First-principles data

r²SCAN shifted to the HSE06 gap gives Cs3SbF8 (P63mc) a direct absorption onset at α = 1 μm⁻¹ of 5.32 eV, a calculated blueshift of the absorption onset from the bandgap of 0.25 eV, a direct absorption onset at α = 10 μm⁻¹ of 7.73 eV, a direct absorption coefficient at 589 nm of 0.00 per μm and a maximum theoretical PV efficiency for a 0.5-micrometer-thick absorber (direct absorption only) of 0.0 %.

r²SCAN+rVV10 shifted to the HSE06 gap predicts that C8H7NO3 (Pc, No. 7) has a direct absorption onset at α = 1 μm⁻¹ of 4.05 eV, a calculated blueshift of the absorption onset from the bandgap of 0.00 eV, a direct absorption onset at α = 10 μm⁻¹ of 4.06 eV, a direct absorption coefficient at 589 nm of 0.00 per μm and a maximum theoretical PV efficiency for a 0.5-micrometer-thick absorber (direct absorption only) of 0.0 %.

r²SCAN shifted to the HSE06 gap predicts that MgS3Sr2 (Pnma, No. 62) has a direct absorption onset at α = 1 μm⁻¹ of 3.97 eV, a calculated blueshift of the absorption onset from the bandgap of 0.42 eV, a direct absorption onset at α = 10 μm⁻¹ of 4.63 eV, a direct absorption coefficient at 589 nm of 0.00 per μm and a maximum theoretical PV efficiency for a 0.5-micrometer-thick absorber (direct absorption only) of 0.1 %.

r²SCAN shifted to the HSE06 gap predicts that Cs2Hf2O5 (C2/m, No. 12) has a direct absorption onset at α = 1 μm⁻¹ of 6.16 eV, a calculated blueshift of the absorption onset from the bandgap of 0.75 eV, a direct absorption onset at α = 10 μm⁻¹ of 6.50 eV, a direct absorption coefficient at 589 nm of 0.00 per μm and a maximum theoretical PV efficiency for a 0.5-micrometer-thick absorber (direct absorption only) of 0.0 %.

r²SCAN+rVV10 shifted to the HSE06 gap gives Cs2NpS6Y2 (C2/m, No. 12) a direct absorption onset at α = 1 μm⁻¹ of 3.23 eV, a calculated blueshift of the absorption onset from the bandgap of 0.19 eV, a direct absorption onset at α = 10 μm⁻¹ of 4.00 eV, a direct absorption coefficient at 589 nm of 0.00 per μm and a maximum theoretical PV efficiency for a 0.5-micrometer-thick absorber (direct absorption only) of 1.5 %.

r²SCAN+U+rVV10 shifted to the HSE06 gap predicts that Cl8Cs3K3Mn (R-3m, No. 166) has a direct absorption onset at α = 1 μm⁻¹ of 5.80 eV, a calculated blueshift of the absorption onset from the bandgap of 0.95 eV, a direct absorption onset at α = 10 μm⁻¹ of 6.79 eV, a direct absorption coefficient at 589 nm of 0.00 per μm and a maximum theoretical PV efficiency for a 0.5-micrometer-thick absorber (direct absorption only) of 0.0 %.

r²SCAN+U shifted to the HSE06 gap gives CeF6NiRb (P-31c, No. 163) a direct absorption onset at α = 1 μm⁻¹ of 5.82 eV, a calculated blueshift of the absorption onset from the bandgap of 1.53 eV, a direct absorption onset at α = 10 μm⁻¹ of 6.57 eV, a direct absorption coefficient at 589 nm of 0.00 per μm and a maximum theoretical PV efficiency for a 0.5-micrometer-thick absorber (direct absorption only) of 0.0 %.

r²SCAN+rVV10 shifted to the HSE06 gap gives GeF2 (germanium(II) fluoride) (P212121, No. 19) a direct absorption onset at α = 1 μm⁻¹ of 5.64 eV, a calculated blueshift of the absorption onset from the bandgap of 0.45 eV, a direct absorption onset at α = 10 μm⁻¹ of 5.91 eV, a direct absorption coefficient at 589 nm of 0.00 per μm and a maximum theoretical PV efficiency for a 0.5-micrometer-thick absorber (direct absorption only) of 0.0 %.

r²SCAN+U shifted to the HSE06 gap predicts that Y2NiMnO6 (yttrium nickel manganite) (C2/m, No. 12) has a direct absorption onset at α = 1 μm⁻¹ of 3.23 eV, a calculated blueshift of the absorption onset from the bandgap of 0.47 eV, a direct absorption onset at α = 10 μm⁻¹ of 3.41 eV, a direct absorption coefficient at 589 nm of 0.00 per μm and a maximum theoretical PV efficiency for a 0.5-micrometer-thick absorber (direct absorption only) of 2.3 %.

r²SCAN shifted to the HSE06 gap gives Li4O5Te (P-1, No. 2) a direct absorption onset at α = 1 μm⁻¹ of 5.29 eV, a calculated blueshift of the absorption onset from the bandgap of 0.39 eV, a direct absorption onset at α = 10 μm⁻¹ of 5.65 eV, a direct absorption coefficient at 589 nm of 0.00 per μm and a maximum theoretical PV efficiency for a 0.5-micrometer-thick absorber (direct absorption only) of 0.0 %.

r²SCAN+rVV10 shifted to the HSE06 gap predicts that K5AgO2Se (P4/mmm) has a direct absorption onset at α = 1 μm⁻¹ of 3.33 eV, a calculated blueshift of the absorption onset from the bandgap of 0.49 eV, a direct absorption onset at α = 10 μm⁻¹ of 3.98 eV, a direct absorption coefficient at 589 nm of 0.00 per μm and a maximum theoretical PV efficiency for a 0.5-micrometer-thick absorber (direct absorption only) of 2.1 %.

r²SCAN+rVV10 shifted to the HSE06 gap predicts that Cl6GaKTh (P-31c, No. 163) has a direct absorption onset at α = 1 μm⁻¹ of 4.71 eV, a calculated blueshift of the absorption onset from the bandgap of 0.06 eV, a direct absorption onset at α = 10 μm⁻¹ of 5.11 eV, a direct absorption coefficient at 589 nm of 0.00 per μm and a maximum theoretical PV efficiency for a 0.5-micrometer-thick absorber (direct absorption only) of 0.0 %.

r²SCAN+rVV10 shifted to the HSE06 gap predicts that C7H12O2 (P21, No. 4) has a direct absorption onset at α = 1 μm⁻¹ of 6.89 eV, a calculated blueshift of the absorption onset from the bandgap of 0.21 eV, a direct absorption onset at α = 10 μm⁻¹ of 7.49 eV, a direct absorption coefficient at 589 nm of 0.00 per μm and a maximum theoretical PV efficiency for a 0.5-micrometer-thick absorber (direct absorption only) of 0.0 %.

r²SCAN+rVV10 shifted to the HSE06 gap predicts that Cs3HoPr2Se6 (C2/m, No. 12) (remark: 4f levels left out) has a direct absorption onset at α = 1 μm⁻¹ of 3.13 eV, a calculated blueshift of the absorption onset from the bandgap of 0.56 eV, a direct absorption onset at α = 10 μm⁻¹ of 3.25 eV, a direct absorption coefficient at 589 nm of 0.00 per μm and a maximum theoretical PV efficiency for a 0.5-micrometer-thick absorber (direct absorption only) of 2.8 %.

r²SCAN shifted to the HSE06 gap with spin–orbit coupling predicts that Bi4V2O11 (Cm) has a direct absorption onset at α = 1 μm⁻¹ of 3.61 eV, a calculated blueshift of the absorption onset from the bandgap of 0.13 eV, a direct absorption onset at α = 10 μm⁻¹ of 3.98 eV, a direct absorption coefficient at 589 nm of 0.00 per μm and a maximum theoretical PV efficiency for a 0.5-micrometer-thick absorber (direct absorption only) of 0.8 %.

r²SCAN+rVV10 shifted to the HSE06 gap gives BrClHPr (R3m, No. 160) (remark: 4f levels left out) a direct absorption onset at α = 1 μm⁻¹ of 4.95 eV, a calculated blueshift of the absorption onset from the bandgap of 0.00 eV, a direct absorption onset at α = 10 μm⁻¹ of 5.05 eV, a direct absorption coefficient at 589 nm of 0.00 per μm and a maximum theoretical PV efficiency for a 0.5-micrometer-thick absorber (direct absorption only) of 0.0 %.

r²SCAN+U shifted to the HSE06 gap gives CoK2O7V2 (P-421m, No. 113) a direct absorption onset at α = 1 μm⁻¹ of 3.66 eV, a calculated blueshift of the absorption onset from the bandgap of 0.04 eV, a direct absorption onset at α = 10 μm⁻¹ of 3.67 eV, a direct absorption coefficient at 589 nm of 0.00 per μm and a maximum theoretical PV efficiency for a 0.5-micrometer-thick absorber (direct absorption only) of 0.7 %.

r²SCAN+rVV10 shifted to the HSE06 gap gives Cl5CuMgRb2 (Cmc21, No. 36) a direct absorption onset at α = 1 μm⁻¹ of 4.18 eV, a calculated blueshift of the absorption onset from the bandgap of 0.31 eV, a direct absorption onset at α = 10 μm⁻¹ of 6.65 eV, a direct absorption coefficient at 589 nm of 0.00 per μm and a maximum theoretical PV efficiency for a 0.5-micrometer-thick absorber (direct absorption only) of 0.0 %.

r²SCAN+U shifted to the HSE06 gap predicts that BaFePuO6 (P-31c) has a direct absorption onset at α = 1 μm⁻¹ of 2.78 eV, a calculated blueshift of the absorption onset from the bandgap of 0.06 eV, a direct absorption onset at α = 10 μm⁻¹ of 2.82 eV, a direct absorption coefficient at 589 nm of 0.00 per μm and a maximum theoretical PV efficiency for a 0.5-micrometer-thick absorber (direct absorption only) of 7.2 %.

r²SCAN+rVV10 shifted to the HSE06 gap gives Br6Na2Zr (P-31m, No. 162) a direct absorption onset at α = 1 μm⁻¹ of 3.90 eV, a calculated blueshift of the absorption onset from the bandgap of 0.05 eV, a direct absorption onset at α = 10 μm⁻¹ of 4.12 eV, a direct absorption coefficient at 589 nm of 0.00 per μm and a maximum theoretical PV efficiency for a 0.5-micrometer-thick absorber (direct absorption only) of 0.1 %.

r²SCAN+U shifted to the HSE06 gap predicts that CoF6Fr3 (P-1, No. 2) has a direct absorption onset at α = 1 μm⁻¹ of 4.24 eV, a calculated blueshift of the absorption onset from the bandgap of 0.03 eV, a direct absorption onset at α = 10 μm⁻¹ of 5.28 eV, a direct absorption coefficient at 589 nm of 0.00 per μm and a maximum theoretical PV efficiency for a 0.5-micrometer-thick absorber (direct absorption only) of 0.0 %.

r²SCAN+rVV10 shifted to the HSE06 gap predicts that BrO2Pa (Cmcm, No. 63) has a direct absorption onset at α = 1 μm⁻¹ of 4.03 eV, a calculated blueshift of the absorption onset from the bandgap of 0.19 eV, a direct absorption onset at α = 10 μm⁻¹ of 4.17 eV, a direct absorption coefficient at 589 nm of 0.00 per μm and a maximum theoretical PV efficiency for a 0.5-micrometer-thick absorber (direct absorption only) of 0.0 %.

r²SCAN+rVV10 shifted to the HSE06 gap gives Br3KSr (R-3, No. 148) a direct absorption onset at α = 1 μm⁻¹ of 5.88 eV, a calculated blueshift of the absorption onset from the bandgap of 0.06 eV, a direct absorption onset at α = 10 μm⁻¹ of 6.59 eV, a direct absorption coefficient at 589 nm of 0.00 per μm and a maximum theoretical PV efficiency for a 0.5-micrometer-thick absorber (direct absorption only) of 0.0 %.

r²SCAN+rVV10 shifted to the HSE06 gap predicts that Y2S3 (yttrium sesquisulfide) (R-3c, No. 167) has a direct absorption onset at α = 1 μm⁻¹ of 3.70 eV, a calculated blueshift of the absorption onset from the bandgap of 0.26 eV, a direct absorption onset at α = 10 μm⁻¹ of 3.83 eV, a direct absorption coefficient at 589 nm of 0.00 per μm and a maximum theoretical PV efficiency for a 0.5-micrometer-thick absorber (direct absorption only) of 0.5 %.